## amorphous HfO2 with 6.7 OH per nm², (cyclopentadienyl)tris(dimethylamido)hafnium adsorbed on a full inhibitor layer of butyltrihydroxysilane (bound by Si(nBu)(OH)3 + OH* → SiC4H11O3* + H2O; 4.2 per nm²), 1.19 nm² cell
transition-state theory on r2SCAN+rVV10 results
remark: not checked against measurements; one patch of a glass that a learned potential made; the reference layer relaxed to a lower form; with estimated vibrations
Arrhenius activation energy of molecular desorption (250 °C): 0.68 eV
log10 of the prefactor of molecular desorption in s⁻¹ (250 °C): 19.1
log10 of the rate constant of molecular desorption in s⁻¹ (150 °C): 11.0
log10 of the rate constant of molecular desorption in s⁻¹ (250 °C): 12.6

## zinc-blende GeSi (F-43m), P on Si's site
DFT-r2SCAN results
Bader charge of the P atom (defect charge +1): -0.61 e

## 2H-MoTe₂, N-for-Te substitution (N_Te)
DD-RSH-CAM results
distance from the N atom to its nearest neighbour, Mo (charge 0): 1.97 Å
displacement of the N atom from the lattice site (charge 0): 0.96 Å
distance from the N atom to its nearest neighbour, Mo (charge -1): 1.97 Å
displacement of the N atom from the lattice site (charge -1): 0.93 Å

## W (Im-3m, no. 229), migration of a substitutional Zn impurity atom into a neighboring V_W, 2.74 Å jump with fractional vector 0.5, 0.5, 0.5
LAK + a wind-force scattering model results
remark: the same calculation in r2SCAN missed its lab check; the calculated sign isn't robust; its sign is often wrong in transition metals
electron-wind coefficient K, the wind's effective charge times the resistivity (negative if pushed along the electron flow) (current along the jump): -23 μΩ cm

## B19 PtMo, r2SCAN structure, axes b < a < c
DFT-PBEsol results
mean Fermi velocity: 4.87 ×10⁵ m/s

## amorphous InGaZnO₄, Ga atom (bonded to 4 O; 3.93 Å from the defect) at an O vacancy holding two H (charge 0; as two H on metals; the missing O was bonded to 1 In, 1 Ga and 1 Zn; nearest metals Ga at 1.9 Å, Zn at 2.3 Å, In at 2.5 Å, Ga at 2.8 Å and Ga at 3.1 Å)
LAK on r2SCAN geometries results
remark: such values missed their lab check; a learned potential made the glass; includes a lasting rearrangement of the glass
quadrupole coupling C_Q of ⁷¹Ga: -17.9 MHz

## BN (F-43m, no. 216), Cu in an interstitial position (Cuᵢ), charge -1, no free-carrier scattering, 1e20 defects/cm³
PBEsol (partly with r2SCAN force constants) + T-matrix and Boltzmann transport results
remark: the same calculation in r2SCAN missed its lab check on dopants that give free carriers; the defect's scattering is probably a little low; from a small supercell, whose images affect the defect strongly
lattice thermal conductivity at 300 K (with only the defect's force-constant change, as if it had no mass): 326 W/(m K)

## homogeneous gas reaction in which HfI₄ and BH₃ swap ligands to yield HfHI₃ and BH₂I
ωB97X-D3(BJ) results
Hf-H distance (new bond in the first product): 1.82 Å
Hf-H Mayer bond order (new bond in the first product): 0.99
Hirshfeld charge on the Hf in the first product: 0.46 e
B-I distance (new bond in the second product): 2.10 Å
B-I Mayer bond order (new bond in the second product): 1.36
Hirshfeld charge on the B in the second product: 0.12 e

## LaF3(0001), reaction LaBr2* + F* + HBr(g) → LaBr3* + HF(g) at a top La atom (originally bonded to 9 F), 1.33 nm² cell
r2SCAN+rVV10 results
remark: not checked against measurements
reaction energy of the ligand's uptake: -0.18 eV

## diamond cubic Si (Fd-3m), interstitial Cd, charge +1, spin 1/2, about Td symmetry, nucleus: Si with 4 Si at 2.35 to 2.36 Å, 4.55 Å from the atom with the most spin, mean of 12 alike
r2SCAN on HSE06 geometries results
remark: this charge is never the stable one; probably depends on the cell's size; the isotropic part lacks core polarization
isotropic ²⁹Si hyperfine coupling a: -2.05 MHz
axial ²⁹Si hyperfine coupling b (A∥ = a + 2b): -0.92 MHz

## the aqueous cleavage of the Si-O bond of Si(OH)3-OSiH3 (a cluster model of SiO2) by water (helped by H3PO4), 3 further explicit waters, etchant at 1 mol/L, associative path
r2SCAN-D4/SMD//B3LYP-D4 results
remark: this method missed its lab check
Gibbs energy of the reactant complex relative to the separated reactants (25 °C): 4.5 kJ/mol
Gibbs energy of the first transition state relative to the separated reactants (Si-O forms, 25 °C): 59.2 kJ/mol
Gibbs energy of the first intermediate relative to the separated reactants (adduct, 25 °C): 57.2 kJ/mol
Gibbs energy of the second transition state relative to the separated reactants (H transfer, 25 °C): 59.7 kJ/mol
Gibbs energy of the second intermediate relative to the separated reactants (adduct, 25 °C): 61.3 kJ/mol
Gibbs energy of the third intermediate relative to the separated reactants (adduct, 25 °C): 73.7 kJ/mol

## amorphous oxide with a metal composition of In:Ga:Zn = 2:3:1, O atom (bonded to 2 In and 2 Ga at 1.91 to 2.36 Å), defect-free, quenched sample 2
HSE06 on r2SCAN geometries results
remark: such values missed their lab check; a learned potential made the glass
quadrupole coupling C_Q of ¹⁷O: 3.36 MHz